crystal, space group, system, functional, remark, result, measured
L12 FePt3, Pm-3m, "+1.6% uniaxial strain along [111], other dimensions held", DFT-r2SCAN, not the ground state, "DOS near E_F (about ±0.2 eV) 0.757 states/eV per atom; average v_F 4.132 10⁵ m/s; degree of spin polarisation around E_F -26.04 %; maximum site-projected spin moment 3.527 μB; E_strained − E_unstrained 4.296 meV/atom; σ (uniaxial, tension positive) 5.904 GPa", unstrained FePt3 (Pm-3m): ordered moment = 3.3 μB (for Fe)
Au4In3Sb3, P3m1, +2% biaxial strain in the (0001) plane, OFR2, -, DOS near E_F (about ±0.2 eV) 0.385 states/eV per atom, -
Hf3Te2, I4/mmm, -, TASK, -, DOS near E_F (about ±0.2 eV) 0.328 states/eV per atom, -
MnTiW, I4mm, +2% biaxial strain in the (110) plane, mBEEF, doubtful: the differences between the cells may be largely numerical noise or rounding, DOS near E_F (about ±0.2 eV) 0.416 states/eV per atom; average v_F 5.345 10⁵ m/s, -
Al2MoTi3, P4/mmm, at 4 GPa, LAK, -, DOS near E_F (about ±0.2 eV) 0.600 states/eV per atom, -
AsMn3, Pm-3n, -, DFT-HSE06, -, DOS near E_F (about ±0.2 eV) 0.518 states/eV per atom; degree of spin polarisation around E_F -58.75 %; maximum site-projected spin moment 3.389 μB, -
CoRh4Ru3, Amm2, -, MS-PBEl, -, DOS near E_F (about ±0.2 eV) 1.203 states/eV per atom; degree of spin polarisation around E_F 7.75 %; maximum site-projected spin moment 1.750 μB, -
Al6Cu2NiPt, P3m1, "+1% biaxial strain in the (0001) plane, other dimensions held", DFT-r2SCAN, -, DOS near E_F (about ±0.2 eV) 0.183 states/eV per atom; E_strained − E_unstrained 2.795 meV/atom; average of the two in-plane principal stresses (tension taken as positive) 3.076 GPa, -